First-principles data

| crystal | space group | method | remark | ΔHf [eV per atom] |
|---|---|---|---|---|
| YCo₂B₂ | I4/mmm | PET-OMat-S (machine-learned potential) | - | -0.6 |
| WPtAu | P4/nmm | RPA@r2SCAN | doubtful: it includes the strain energy of another functional's geometry | -0.1 |
| Eu₂PdPtGe₆ | Amm2 | MACE-MPA-0 (machine-learned potential) | - | -0.6 |
| SrIn₂P₂ | R-3m | r²SCAN | - | -0.8 |